Simulation summary

Nb7MoN8 in Pmm2 was studied in r2SCAN, where its first-shell N bond distance (max.) equals 2.233 Å.